Simulation summary

[HSE06] Na3AgSe2 (R-3c): calculated band gap = 2.67 eV
[r2SCAN+rVV10] Ni₅O₁₂U₂ (R-3, rhombohedral): net magnetic moment μ = 0.42 μB per atom
[a learned potential, which relaxed it where DFT didn't] Na3Mn2S4 (C2/c): volume of the structure optimised with an ML potential alone = 21.27 Å³ per atom, formation energy from geometry optimization with a machine learning interatomic potential alone = -1.136 eV atom⁻¹, energy relative to competing phases after MLIP-only relaxation = 40 meV atom⁻¹
[r2SCAN+rVV10] HBr2 (C2/m): crystal density = 3.60 g cm⁻³, ΔE vs. competing phases = 5 meV atom⁻¹, energy of cohesion = 1.94 eV atom⁻¹
[r2SCAN+rVV10] Bi₂ClNdO₄ (P4/mmm, tetragonal) (remark: 4f moments left out): net magnetic moment μ = 0.00 μB per atom
[r2SCAN] SrPd2Cu2Si4 (P42mc): atomic volume = 16.3 Å³ per atom
[r2SCAN] B₆Cr₂Th (Immm, orthorhombic): formation energy = -0.56 eV atom⁻¹
[r2SCAN] Ga₃Os₇Ta₂Zr₂ (R-3m, rhombohedral): crystal density = 15.96 g cm⁻³, energy of cohesion = 7.01 eV atom⁻¹, density of states at the Fermi energy = 0.33 per eV per atom